DFT results

learned potential, on a structure that it relaxed and DFT didn't predicts that the (001) surface of CoRh4Ge2 in P4/mmm (slab: large) has a MLIP adsorption energy of N (MLIP-relaxed structure, no DFT relaxation) of -0.41 eV, a MLIP adsorption energy of O (MLIP-relaxed structure, no DFT relaxation) of 0.90 eV and an adsorption energy of N relative to that of O from a machine-learned potential, on a structure relaxed with that potential rather than DFT of -1.31 eV.
learned potential, on a structure that it relaxed and DFT didn't gives the (101) surface of Nb2VTe4 in C2/m (slab: large) a MLIP adsorption energy of N (MLIP-relaxed structure, no DFT relaxation) of 0.76 eV.
learned potential, on a structure that it relaxed and DFT didn't gives the (201̄) surface of monoclinic OsGe₂ in C2/m a MLIP adsorption energy of N (MLIP-relaxed structure, no DFT relaxation) of 0.68 eV, a MLIP adsorption energy of O (MLIP-relaxed structure, no DFT relaxation) of 0.77 eV and an adsorption energy of N relative to that of O from a machine-learned potential, on a structure relaxed with that potential rather than DFT of -0.08 eV.
learned potential, on a structure that it relaxed and DFT didn't predicts that the (100) surface of perovskite YTiO₃ in Pnma has a MLIP adsorption energy of N (MLIP-relaxed structure, no DFT relaxation) of -0.69 eV.
learned potential, on a structure that it relaxed and DFT didn't predicts that the (100) surface of EuTiO3 in I4/mcm has a MLIP adsorption energy of N (MLIP-relaxed structure, no DFT relaxation) of 2.78 eV.